| formula | system | functional | remark | result |
|---|---|---|---|---|
| α-cristobalite SiO2(101) with 4.9 single silanols per nm² | band of the O-H stretch of hydrogen-bonded OH bonded to Si (one mode per cell) at the reacting site before the step B-O-H* + Hf(NMe2)4 → B-O-Hf(NMe2)3* + HNMe2 (earlier: BCl3 binds at O-H and loses Cl as HCl, then H2O replaces the grafted group's Cl with OH, releasing HCl (twice)), 1.6 nm² cell | r2SCAN+rVV10 | - | mean length of the stretching bonds 0.970 Å; Cartesian force constant between the bond's two atoms (along the bond) 44.6 eV/Å²; hydrogen-bond length from H to O 1.81 Å |
| β-Si3N4(10-10) with surface densities of 4.5 nm⁻² for NH2 and 4.5 nm⁻² for NH | band of the C-H stretch of CH3 bonded to N (the lower in wavenumber of 2 such; 3 modes per cell) at the reacting site after the step N-H* + Hf(NMe2)4 → N-Hf(NMe2)3* + HNMe2, cell covering 1.3 square nanometres | GGA-PBEsol | the product may have lower forms | mean length of the stretching bonds 1.116 Å |